Relaxed structures from a DFT study of Mg on In's site at the In core of the 90° Shockley partial in InP (F-43m)

They can include metastable forms and reference structures, such as a clean host or a free molecule. Learned potentials proposed many of the starting structures, and made any amorphous part.

The defect in the dipole's cell (In287MgP288, charge +3), relaxed in r2SCAN:
576
Lattice="20.4103 -20.5032 0.021 22.9027 20.5032 -0.0398 0 0 16.707" pbc="T T T"
P 11.421 -10.683 0.013
In 21.09 -9.822 0.005
In 28.282 -9.812 0.009
P 21.137 -7.263 0.011
P 28.304 -7.261 0.01
In 16.334 -6.403 0.005
In 23.547 -6.397 0.009
In 30.703 -6.423 0.031
P 30.781 -3.859 0.013
P 37.697 -3.925 -0.005
P 16.474 -3.843 0.008
P 23.69 -3.838 0.007
In 18.927 -2.987 0.013
In 26.098 -2.959 -0.001
P 19.307 -0.447 0.021
In 21.731 0.44 -0.006
P 36.884 2.933 -0.015
P 22.061 2.985 0.003
P 15.021 3.101 0.021
In 17.398 3.911 0.02
In 24.484 3.859 -0.006
In 10.326 3.983 0.015
P 31.884 6.349 0.033
P 17.442 6.449 0.022
P 24.595 6.414 -0.003
In 34.308 7.234 -0.015
In 12.672 7.289 0.006
In 19.837 7.285 0.005
In 27.017 7.252 -0.002
P 12.654 9.82 0.001
P 19.842 9.834 0.008
P 27.051 9.815 -0.011
In 15.051 10.645 0.044
In 22.238 10.688 -0.01
In 29.47 10.657 -0.002
P 22.182 13.246 -0.021
P 29.439 13.227 -0.029
In 17.396 14.032 -0.003
In 24.583 14.088 -0.032
In 31.867 3.77 0.109
P 15.009 13.189 0.094
In 14.56 0.592 0.229
In 33.185 -3.084 0.289
P 33.936 -0.613 0.897
In 12.061 0.688 1.495
P 36.011 -0.628 1.732
P 12.746 -3.713 1.982
P 7.13 -0.469 2.014
P 30.043 -0.497 2.008
In 4.671 0.441 2.02
In 25.371 0.443 1.999
In 40.865 0.448 2.014
P 4.402 2.987 2.044
P 11.435 3.064 2.05
In 6.756 3.923 2.041
P 20.844 16.643 2.047
In 23.227 17.508 2.031
P 22.877 20.06 2.001
P 17.636 -17.508 2.074
In 20.04 -16.646 2.074
P 19.919 -14.095 2.082
P 27.102 -14.046 2.075
In 15.03 -13.272 2.09
In 22.32 -13.236 2.083
P 15.038 -10.69 2.091
P 22.29 -10.683 2.088
P 29.452 -10.666 2.094
In 31.861 -9.88 2.106
In 10.216 -9.795 2.105
In 17.465 -9.828 2.095
In 24.687 -9.816 2.092
P 17.516 -7.259 2.106
P 24.721 -7.264 2.093
P 31.846 -7.348 2.101
P 10.236 -7.201 2.085
In 19.945 -6.407 2.101
In 27.121 -6.416 2.093
In 12.672 -6.313 2.051
P 5.209 -3.853 2.082
P 27.223 -3.86 2.083
P 20.092 -3.845 2.11
In 36.515 -3.141 2.099
In 7.634 -3.02 2.097
In 22.52 -2.97 2.092
In 29.62 -3.037 2.097
In 15.283 -2.949 2.082
P 22.921 -0.428 2.07
In 18.238 0.435 2.148
P 18.501 2.983 2.11
P 25.702 2.988 2.069
In 35.546 3.712 2.072
In 28.16 3.815 2.073
In 20.902 3.854 2.099
In 13.784 3.979 2.058
P 35.511 6.309 2.061
P 21.002 6.408 2.095
P 28.24 6.383 2.08
P 13.845 6.502 2.108
In 30.675 7.221 2.126
In 9.094 7.302 2.104
In 16.252 7.281 2.11
In 23.404 7.272 2.088
P 16.251 9.821 2.125
P 23.433 9.831 2.081
P 30.705 9.806 2.087
In 18.643 10.669 2.098
In 25.842 10.677 2.076
P 18.59 13.22 2.094
P 25.803 13.241 2.061
In 20.974 14.086 2.071
In 28.215 14.082 2.062
In 34.227 -6.529 2.229
P 15.84 -0.447 2.179
P 33.035 2.879 2.247
P 34.166 -3.993 2.413
In 32.349 0.412 2.647
P 12.082 -0.363 3.949
P 39.576 -0.438 4.028
In 28.819 0.424 4.041
In 37.088 0.426 3.977
In 11.597 -2.894 4.126
P 3.56 -0.458 4.122
P 26.429 -0.439 4.138
In 1.138 0.437 4.123
In 7.782 0.718 4.099
P 14.902 2.996 4.143
P 36.858 2.969 4.139
P 7.967 3.159 4.136
In 39.294 3.839 4.116
Mg 10.359 3.921 4.118
P 29.5 13.286 4.144
In 24.574 14.08 4.147
P 24.441 16.64 4.124
In 19.641 17.525 4.123
P 21.238 -17.519 4.163
In 23.625 -16.647 4.161
P 16.28 -14.104 4.172
P 23.513 -14.101 4.171
In 18.698 -13.246 4.169
In 25.9 -13.231 4.171
P 11.424 -10.696 4.185
P 18.68 -10.687 4.177
P 25.859 -10.688 4.179
In 28.255 -9.853 4.183
In 13.835 -9.785 4.171
In 21.093 -9.83 4.177
P 21.139 -7.272 4.183
P 28.248 -7.317 4.185
P 13.865 -7.194 4.16
In 30.661 -6.582 4.195
In 16.316 -6.377 4.193
In 23.546 -6.403 4.181
In 9.022 -6.306 4.173
P 30.639 -4.063 4.17
P 37.708 -3.901 4.2
P 16.428 -3.809 4.211
P 23.681 -3.848 4.178
P 9.053 -3.686 4.155
In 3.935 -3.011 4.158
In 18.901 -2.972 4.195
In 26.088 -2.986 4.17
In 14.615 0.442 4.218
In 21.772 0.436 4.191
P 29.353 2.942 4.184
P 22.082 2.984 4.179
In 17.31 3.841 4.183
In 24.503 3.851 4.162
P 31.879 6.341 4.237
P 10.262 6.416 4.152
P 17.407 6.395 4.195
P 24.612 6.413 4.168
In 34.31 7.218 4.155
In 12.615 7.304 4.184
In 19.806 7.252 4.182
In 27.032 7.265 4.165
P 12.646 9.84 4.186
P 19.829 9.806 4.181
P 27.075 9.836 4.159
In 15.054 10.625 4.219
In 22.224 10.672 4.17
In 29.497 10.699 4.167
P 22.175 13.231 4.159
In 17.397 14.048 4.188
P 19.33 -0.436 4.261
In 31.849 3.761 4.33
P 15.029 13.162 4.269
In 32.925 -3.119 4.492
P 32.246 -0.632 5.128
P 30.168 -0.63 5.952
P 36.128 -0.5 6.125
In 40.811 0.435 6.121
In 11.411 0.695 6.117
P 22.846 20.063 6.148
P 17.608 -17.516 6.248
In 20.02 -16.655 6.248
P 5.213 -3.855 6.236
In 29.581 -3.124 6.244
In 7.635 -3.007 6.21
P 7.129 -0.455 6.203
In 4.677 0.445 6.216
P 4.405 2.989 6.232
P 11.459 3.154 6.232
In 28.125 3.845 6.246
In 6.759 3.925 6.232
P 35.561 6.397 6.246
In 9.095 7.305 6.198
In 25.845 10.67 6.247
P 25.805 13.236 6.233
In 20.973 14.091 6.243
In 28.218 14.079 6.225
P 20.836 16.65 6.215
In 23.22 17.512 6.208
P 19.907 -14.101 6.261
P 27.103 -14.045 6.265
In 15.073 -13.227 6.262
In 22.31 -13.243 6.259
P 15.054 -10.657 6.258
P 22.281 -10.689 6.269
P 29.453 -10.661 6.274
In 31.857 -9.858 6.294
In 10.217 -9.801 6.271
In 17.481 -9.819 6.265
In 24.679 -9.825 6.266
P 17.53 -7.258 6.267
P 24.708 -7.274 6.273
P 31.847 -7.323 6.306
P 10.233 -7.207 6.262
In 19.956 -6.407 6.271
In 27.11 -6.445 6.277
In 12.669 -6.33 6.266
P 20.1 -3.85 6.273
P 27.188 -3.893 6.271
P 12.735 -3.731 6.275
In 22.526 -2.978 6.269
In 36.509 -3.047 6.271
In 15.245 -2.92 6.314
P 22.924 -0.438 6.281
In 18.084 0.442 6.323
In 25.34 0.457 6.256
P 18.478 2.979 6.271
P 25.683 2.998 6.261
In 20.892 3.843 6.26
In 35.642 3.837 6.27
In 13.875 3.922 6.265
P 20.998 6.401 6.267
P 28.229 6.405 6.261
P 13.843 6.458 6.252
In 30.662 7.246 6.302
In 16.244 7.271 6.282
In 23.404 7.263 6.255
P 16.248 9.812 6.306
P 23.434 9.824 6.255
P 30.7 9.822 6.262
In 18.642 10.656 6.269
P 18.595 13.204 6.266
In 34.239 -6.52 6.371
P 15.591 -0.371 6.425
P 33.223 2.937 6.427
P 34.192 -3.978 6.486
In 33.846 0.462 6.816
P 10.548 -0.495 8.164
In 29.12 0.433 8.194
In 37.364 0.402 8.159
P 21.231 -17.52 8.335
In 23.616 -16.643 8.335
P 23.52 -14.093 8.347
In 25.901 -13.195 8.339
P 13.888 -7.227 8.34
In 8.951 -6.42 8.35
P 37.697 -3.925 8.349
P 8.865 -3.849 8.329
In 3.96 -3.017 8.33
In 11.296 -2.992 8.287
P 3.546 -0.467 8.295
P 39.756 -0.454 8.26
P 26.628 -0.432 8.269
In 1.102 0.433 8.29
In 21.729 0.44 8.347
In 8.209 0.527 8.286
P 36.884 2.933 8.338
P 29.389 2.972 8.312
P 7.966 3.052 8.305
In 24.483 3.859 8.347
In 39.295 3.851 8.312
In 10.325 3.985 8.321
P 10.261 6.504 8.318
In 34.308 7.234 8.338
In 12.672 7.289 8.34
P 12.654 9.82 8.349
P 27.051 9.815 8.342
In 22.239 10.689 8.343
P 22.183 13.247 8.333
P 29.439 13.227 8.324
In 17.396 14.032 8.35
In 24.584 14.089 8.321
P 24.455 16.65 8.296
In 19.641 17.493 8.312
P 16.283 -14.093 8.354
In 18.7 -13.238 8.353
P 11.421 -10.683 8.366
P 18.677 -10.678 8.357
P 25.879 -10.652 8.356
In 13.841 -9.807 8.353
In 21.09 -9.823 8.357
In 28.282 -9.811 8.36
P 21.138 -7.264 8.364
P 28.304 -7.261 8.367
In 16.334 -6.403 8.358
In 23.547 -6.397 8.362
In 30.703 -6.423 8.383
P 30.781 -3.86 8.367
P 16.473 -3.842 8.36
P 23.69 -3.838 8.36
In 18.926 -2.987 8.365
In 26.098 -2.959 8.352
P 19.304 -0.446 8.373
P 22.06 2.985 8.355
P 15.027 3.114 8.368
In 17.407 3.915 8.372
P 31.884 6.35 8.387
P 24.594 6.414 8.35
P 17.444 6.452 8.371
In 19.839 7.287 8.357
In 27.017 7.252 8.351
P 19.843 9.835 8.361
In 15.051 10.646 8.393
In 29.47 10.657 8.351
P 15.009 13.19 8.447
In 31.867 3.77 8.462
In 33.185 -3.084 8.643
In 14.565 0.613 8.591
P 33.936 -0.613 9.25
In 12.06 0.663 9.862
P 36.01 -0.629 10.086
P 12.745 -3.713 10.334
P 17.634 -17.509 10.428
In 20.038 -16.645 10.428
P 19.918 -14.094 10.436
P 27.093 -14.045 10.427
In 15.03 -13.273 10.443
In 22.318 -13.234 10.433
P 15.038 -10.691 10.444
P 22.288 -10.682 10.442
In 17.464 -9.829 10.447
In 24.685 -9.815 10.443
P 24.721 -7.263 10.447
P 10.236 -7.201 10.438
In 27.12 -6.415 10.447
In 12.671 -6.315 10.404
P 5.209 -3.853 10.435
P 27.223 -3.86 10.438
In 7.636 -3.023 10.446
In 15.284 -2.953 10.435
In 22.521 -2.97 10.444
P 7.137 -0.467 10.36
P 30.043 -0.498 10.362
P 22.921 -0.428 10.422
In 4.673 0.44 10.377
In 25.371 0.444 10.351
In 40.864 0.447 10.368
P 4.404 2.986 10.402
P 25.702 2.989 10.422
P 11.467 3.088 10.378
In 35.545 3.711 10.425
In 28.16 3.816 10.426
In 6.75 3.93 10.357
In 13.835 3.997 10.417
P 35.511 6.309 10.414
P 21.002 6.409 10.448
P 28.24 6.383 10.433
In 9.076 7.304 10.408
In 23.405 7.273 10.441
P 23.433 9.832 10.435
P 30.705 9.806 10.44
In 25.843 10.677 10.429
P 18.59 13.221 10.448
P 25.803 13.242 10.414
In 20.975 14.086 10.425
In 28.216 14.082 10.414
P 20.845 16.643 10.401
In 23.228 17.507 10.384
P 22.876 20.059 10.355
P 29.453 -10.667 10.451
In 31.864 -9.881 10.452
In 10.216 -9.796 10.458
P 17.516 -7.26 10.458
P 31.845 -7.349 10.455
In 19.945 -6.408 10.453
P 20.093 -3.846 10.462
In 36.515 -3.141 10.453
In 29.62 -3.038 10.451
P 15.837 -0.448 10.533
In 18.239 0.435 10.501
P 18.505 2.983 10.462
In 20.906 3.854 10.453
P 13.852 6.513 10.451
In 30.675 7.221 10.479
In 16.265 7.288 10.46
P 16.252 9.826 10.477
In 18.645 10.671 10.451
In 34.227 -6.53 10.581
P 33.035 2.879 10.6
P 34.166 -3.994 10.766
In 32.349 0.412 11.001
P 12.08 -0.37 12.307
In 37.087 0.425 12.33
P 39.574 -0.439 12.382
In 28.818 0.424 12.394
P 21.238 -17.519 12.516
In 23.622 -16.643 12.514
P 16.279 -14.105 12.525
P 23.509 -14.099 12.524
In 18.697 -13.246 12.523
In 25.892 -13.226 12.524
P 11.423 -10.696 12.539
P 18.678 -10.687 12.53
P 25.856 -10.685 12.533
In 28.251 -9.853 12.537
In 13.835 -9.786 12.524
In 21.091 -9.829 12.531
P 21.138 -7.272 12.536
P 28.248 -7.319 12.539
P 13.865 -7.195 12.513
In 30.661 -6.584 12.549
In 16.317 -6.381 12.545
In 23.545 -6.403 12.534
In 9.022 -6.311 12.527
P 30.639 -4.064 12.524
P 23.681 -3.847 12.532
P 9.049 -3.689 12.509
In 3.936 -3.014 12.512
In 18.904 -2.974 12.548
In 26.088 -2.985 12.524
In 11.59 -2.909 12.478
P 3.559 -0.46 12.475
P 26.428 -0.439 12.492
In 1.137 0.437 12.476
In 21.775 0.436 12.543
In 7.826 0.678 12.45
P 29.353 2.942 12.538
P 14.912 2.992 12.501
P 22.084 2.983 12.533
P 36.856 2.968 12.493
P 7.937 3.152 12.488
In 17.325 3.842 12.539
In 39.292 3.839 12.469
In 10.36 3.946 12.466
In 24.505 3.851 12.516
P 17.407 6.396 12.549
P 24.612 6.413 12.522
P 10.264 6.474 12.503
In 34.31 7.218 12.509
In 12.663 7.31 12.54
In 19.809 7.252 12.536
In 27.032 7.265 12.518
P 12.641 9.84 12.541
P 19.829 9.807 12.535
P 27.075 9.836 12.513
In 22.225 10.672 12.524
In 29.496 10.698 12.52
P 22.175 13.231 12.512
P 29.499 13.286 12.498
In 17.396 14.046 12.541
In 24.574 14.079 12.501
P 24.441 16.64 12.478
In 19.64 17.524 12.476
P 37.707 -3.902 12.554
P 16.431 -3.813 12.562
P 19.334 -0.438 12.611
In 14.625 0.437 12.578
P 31.879 6.341 12.591
In 15.055 10.625 12.573
P 15.027 13.161 12.623
In 31.849 3.761 12.683
In 32.924 -3.12 12.845
P 32.246 -0.633 13.482
P 30.167 -0.631 14.305
P 36.128 -0.501 14.478
In 40.81 0.435 14.474
In 11.39 0.662 14.471
P 22.844 20.062 14.501
P 17.607 -17.517 14.601
In 20.018 -16.654 14.601
P 19.905 -14.101 14.614
P 27.094 -14.043 14.619
In 15.072 -13.227 14.616
In 22.308 -13.241 14.616
P 15.053 -10.657 14.612
P 22.279 -10.688 14.622
P 29.455 -10.664 14.624
In 10.217 -9.802 14.625
In 17.481 -9.82 14.619
In 24.676 -9.824 14.622
P 17.529 -7.258 14.621
P 24.707 -7.274 14.626
P 10.233 -7.207 14.616
In 19.955 -6.407 14.625
In 27.108 -6.444 14.63
In 12.67 -6.331 14.62
P 5.214 -3.854 14.591
P 20.1 -3.851 14.627
P 27.187 -3.893 14.624
P 12.737 -3.73 14.628
In 29.581 -3.124 14.598
In 7.636 -3.01 14.569
In 22.527 -2.978 14.623
In 36.508 -3.048 14.625
P 7.136 -0.452 14.561
P 22.925 -0.438 14.634
In 4.678 0.444 14.565
In 25.34 0.457 14.61
P 4.406 2.989 14.579
P 18.481 2.978 14.629
P 25.683 2.999 14.615
P 11.465 3.144 14.601
In 20.895 3.843 14.615
In 28.126 3.845 14.6
In 35.642 3.837 14.624
In 6.752 3.932 14.622
In 13.903 3.926 14.623
P 20.998 6.401 14.621
P 28.23 6.405 14.615
P 35.561 6.397 14.599
P 13.845 6.458 14.619
In 9.078 7.304 14.6
In 16.252 7.272 14.641
In 23.405 7.263 14.609
P 23.434 9.824 14.609
P 30.7 9.822 14.616
In 18.642 10.655 14.623
In 25.845 10.67 14.601
P 18.595 13.204 14.62
P 25.805 13.237 14.587
In 20.972 14.09 14.596
In 28.218 14.079 14.58
P 20.835 16.649 14.568
In 23.219 17.511 14.561
In 31.859 -9.858 14.656
P 31.846 -7.325 14.66
In 34.239 -6.521 14.726
In 15.25 -2.927 14.666
In 18.093 0.441 14.675
In 30.662 7.246 14.656
P 16.246 9.812 14.661
P 34.192 -3.98 14.84
P 15.604 -0.378 14.776
P 33.222 2.937 14.78
In 33.846 0.461 15.169
P 10.541 -0.498 16.525
In 29.119 0.433 16.548
In 37.364 0.402 16.512
In 11.3 -2.994 16.643
P 3.546 -0.466 16.644
P 39.756 -0.454 16.614
P 26.627 -0.432 16.623
In 1.103 0.432 16.641
P 24.455 16.65 16.65
P 21.232 -17.52 16.685
In 23.617 -16.643 16.689
P 16.283 -14.093 16.707
P 23.52 -14.093 16.699
In 18.7 -13.238 16.707
In 25.901 -13.195 16.709
P 18.677 -10.678 16.712
P 25.879 -10.652 16.708
In 13.841 -9.807 16.707
P 13.888 -7.226 16.694
In 8.952 -6.419 16.705
P 8.867 -3.848 16.687
In 3.96 -3.017 16.685
In 8.204 0.53 16.655
P 29.389 2.972 16.666
P 7.964 3.054 16.671
In 39.295 3.851 16.666
P 10.261 6.502 16.69
In 19.641 17.493 16.665
